DFT results

We ran r2SCAN+U on the (010) surface of Sr4Mn3O10 [Cmce] (ending in O over Sr and Mn) and found that its surface energy is 0.89 J/m².
We ran r²SCAN on the (101) face of orthorhombic Sr2PbO4 [Pbam] (O-terminated, with O beneath) and found that its surface energy is 0.84 J/m².
We ran r²SCAN on the (100) face of orthorhombic Y3Pt [Pnma] (Y-terminated, with Pt beneath) and found that its surface energy is 1.19 J/m².
When the (1-12) surface of Ge4Se3S [P-1] (ending in SeS over 2 Se and 4 Ge) is calculated with r2SCAN+rVV10, the surface energy is 0.36 J/m².
When the (001) face of monoclinic Ba3NF3 [P2_1/m] (Ba-terminated, with F beneath) is calculated with r²SCAN, the surface energy is 0.33 J/m².
When the (0001) surface of 2H-WS2 [P63/mmc] (ending in S over W) is calculated with r2SCAN+rVV10, the surface energy is 0.18 J/m².
We ran r2SCAN+rVV10 on the (10-1) face of monoclinic HfSe3 [P2_1/m] (terminated by a half-occupied layer of Se, with Hf, a half-occupied layer of Se and Se beneath) and found that its surface energy is 0.40 J/m².
We ran r²SCAN on the (110) surface of BaGa2O4 [Cmc21] (ending in GaO2 over Ba) and found that its surface energy is 1.08 J/m².
When the (001) face of tetragonal La2O2Te [I4/mmm] (terminated by a half-occupied layer of Te, with La beneath) is calculated with r²SCAN, the surface energy is 0.71 J/m².
When the (001) face of orthorhombic Pr2AuP3 [Pnma] (PrP-terminated, with Au beneath) is calculated with r²SCAN, the surface energy is 0.96 J/m².
We ran r2SCAN+rVV10 on the (001) face of orthorhombic Ba5P4 [Cmce] (terminated by 2 Ba, with P beneath) and found that its surface energy is 0.55 J/m².
We ran r²SCAN on the (101) face of tetragonal Ba3Ti2S7 [I4/mmm] (terminated by a half-occupied layer of Ba, with S beneath) and found that its surface energy is 0.50 J/m².
When the (111) surface of rock-salt ScP [Fm-3m] (ending in half a plane of Sc over P) is calculated with r²SCAN, the surface energy is 2.12 J/m².
When the (10-11) face of 2H-AgNiO2 [P6_3/mmc] (terminated by a half-occupied layer of Ni, with O beneath) is calculated with r²SCAN, the surface energy is 1.07 J/m².
We ran r²SCAN on the (112) surface of D022 TiAl3 [I4/mmm] (ending in TiAl3 over TiAl3) and found that its surface energy is 1.62 J/m².
We ran r²SCAN on the (001) face of monoclinic Na2CN2 [C2/m] (Na-terminated, with N beneath) and found that its surface energy is 0.41 J/m².
We ran r2SCAN+rVV10 on the (001) face of monoclinic ZrTe3 [P2_1/m] (terminated by 2 Te, with Zr beneath) and found that its surface energy is 0.20 J/m².
We ran r²SCAN on the (111) face of cubic MnCu3 [Pm-3m] (MnCu3-terminated, with MnCu3 beneath) and found that its surface energy is 1.45 J/m².
We ran r²SCAN on the (103) surface of YCo2Ge2 [I4/mmm] (ending in Co over Ge) and found that its surface energy is 1.29 J/m².
We ran r²SCAN on the (130) surface of CaAlO(BO3) [Ccc2] (ending in O over Ca (out of CaB), B (out of CaB), O and 3 O) and found that its surface energy is 0.86 J/m².
When the (011) face of orthorhombic CaYCuSe2S [Cmcm] (Cu-terminated, with Se beneath) is calculated with r²SCAN, the surface energy is 0.50 J/m².
When the (31-2) face of monoclinic Sc4AsTe4 [C2/m] (Sc-terminated, with Sc2AsTe4 beneath) is calculated with r2SCAN+rVV10, the surface energy is 0.58 J/m².
We ran r²SCAN on the (10-10) surface of YbPdSn [P-62m] (ending in half a plane of YbPdSn over Sn) and found that its surface energy is 1.11 J/m².
When the (31-1) surface of Hf2Ti2N3 [C2/m] (ending in Ti over Hf2N3) is calculated with r²SCAN, the surface energy is 1.70 J/m².